Simulation summary

Task: estimate the r2SCAN with HSE06 band edges result for Nb_C in Si2CN4 (No. 41) (remark: less sure for a partly filled d or f shell; an unsure finite-size correction; the carriers may be the host's own; a charge may not be stable; the host's gap may be too narrow; this method missed its lab check).
Answer: transition level above valence band (-2/-3) 4.52 eV and transition level below conduction band (-2/-3) 1.25 eV

Task: estimate the LDA on r2SCAN+rVV10 geometries result for free-standing wz-AlN(0001) (bulk space group P6_3mc, thickness of 7 cation layers) (2×2 cell, with 3 × (OH⁻ added on the positive face and H⁺ added on the negative face), doped with 1 La for Al per 33 Å² cell, dopants in the outermost cation layer at the polarization's negative face) (remark: not checked against measurements; includes a lasting rearrangement of the host; sensitive to the arrangement of H).
Answer: change on doping in the vacuum-level step (polarization's positive face minus polarization's negative face) 1.67 eV

Q: What does HISS give for the V_O + 2H defect close to the orthorhombic Hf0.5Zr0.5O2(100)/amorphous SiO2 interface (5.7 Å into the amorphous SiO2 from interface 1) (remark: one site in one model; includes a wider rearrangement of the stack; the passivant doesn't stay bonded at the defect; not checked against measurements)?
A: The binding energy (positive if bound) relative to 2 free H atoms (Fermi level at the VBM of orthorhombic Hf0.5Zr0.5O2) is 9.01 eV.

Task: estimate the LAK on r2SCAN geometries result for an O atom (neighbours Zn at 1.95 Å (which has 4 O), Zn at 1.99 Å (4 O), Zn at 2.06 Å (4 O), In at 2.22 Å (4 O); 2.88 Å from the defect) at an O vacancy with one H 3.9 Å away (charge 0; as H on metal; the missing O was bonded to 1 In and 3 Zn; the metals nearest to the vacant site are In at 1.9 Å, Zn at 1.9 Å, In at 2.4 Å, In at 2.6 Å and Zn at 3.2 Å) in amorphous In-Zn oxide (In:Zn = 1:2) (remark: not checked against measurements; a learned potential made the glass; it may ionize in a larger cell; this form is never the stable one in HSE06).
Answer: isotropic ¹⁷O hyperfine coupling -46.2 MHz, principal ¹⁷O hyperfine value (smallest in size) -36.9 MHz, principal ¹⁷O hyperfine value (middle in size) -37.3 MHz and principal ¹⁷O hyperfine value (largest in size) -64.5 MHz

Q: What does hybrid DFT (HSE06) give for Al_i migration in cubic BAs (No. 216) (path: the lowest for long-range travel, charge +3) (remark: not checked against measurements)?
A: The lowest principal value of the saddle's elastic dipole less the ground state's orientation average (positive if it expands the crystal) is -2.2 eV, the middle principal value of the saddle's elastic dipole less the ground state's orientation average (positive if it expands the crystal) is 6.8 eV and the highest principal value of the saddle's elastic dipole less the ground state's orientation average (positive if it expands the crystal) is 6.8 eV.

Q: What does RPBE give for C transport along the coincidence interface of Mo(110) with Ru(0001) (matched at 15:16 surface cells, rotated by 24.7°, Ru strained by 3% and 0.9%) (remark: the same calculation in r2SCAN missed its lab check; an idealized interface)?
A: The energy of the substitutional C above the most stable state of C there is 1.28 eV and the energy of the interstitial C above the most stable state of C there is 0.00 eV.

Q: What does rev-vdW-DF2 give for Nb_1 on clean RuAl(110)?
A: The distance to the nearest Ru atom (at its lowest site) is 2.31 Å, the height above the clean surface's outermost atom (at its lowest site) is 1.73 Å, the Bader charge (at its lowest site) is 0.34 e and the magnitude of its Hirshfeld spin moment (at its lowest site) is 0.00 μB.

Task: estimate the r2SCAN molecular dynamics result for the recoil ejection of Cl from the surface of aminated monoclinic HfO2(001), with 3.8 bridging NH2 and 3.8 bridging OH per nm², then modified (added HCl: 0.9 per nm²) (kick along the outward normal to the Cl atom, which has 1 Cl-Hf bond to the surface and lies 0.25 Å below the highest atom, 1.06 nm² cell at 0 K, one trajectory after a recoil of 6.103 eV).
Answer: gain in potential energy (at 8.8 fs) 0.41 eV, gain in potential energy (at 19.3 fs) 1.11 eV, gain in potential energy (at 28.3 fs) 1.61 eV, gain in potential energy (at 38.8 fs) 2.07 eV and gain in potential energy (at 50.8 fs) 2.48 eV

Task: estimate the RPBE ΔSCF on r2SCAN+rVV10 geometries result for a C atom (in C2H5; bonded to 3 H and C) of the adsorbed product of the step ZnEt* → Zn* + Et* (earlier: ZnEt2 dissociates at its bond to Et) on bare Co(0001) (coverage 1.19 per nm²) (remark: its lab check passed, but had no case like this; the product may have lower forms).
Answer: core-level C 1s binding energy (from the Fermi level, calibrated to one measured line) 284.64 eV

Task: estimate the r2SCAN+rVV10//rev-vdW-DF2 result for SiH3Cl(ads) on (Ni,Si)-terminated NiSi(111) with preadsorbed Ni (7.8 nm⁻²) (1.16 nm² cell) (remark: the same calculation in rev-vdW-DF2 missed its lab check on clean surfaces; an adsorbed state may be short-lived; it may split as it lands).
Answer: adsorption energy (negative if bound) -1.91 eV

Task: estimate the RPBE//rev-vdW-DF2 result for the reaction Ru(CH2CHCH2)2(cod)* → Ru(cyclo[CCH2CH2CHCHCH2CH2CH])(CH2CHCH2)2* + H* on Ru(0001) precovered with 1.9 CH2CHCH2 per nm² (1.59 nm² cell, cod: 1,5-cyclooctadiene) (remark: the barrier may be too high, as the path starts above the reactants' lowest state; the reactant is unbound in this method, so this means little).
Answer: activation barrier from the adsorbed reactant 2.37 eV

Task: estimate the DFT (r2SCAN) result for Y diffusion by exchange with a vacancy in ZrN (No. 225) (on Zr's site, paired with a vacancy of Zr).
Answer: Bader charge of Y (in the lowest state) 1.80 e, magnetic moment of Y (in the lowest state) 0 μB, relaxation volume (in the lowest state) 0.9 Å³ and shortest Y-N distance (in the lowest state) 2.35 Å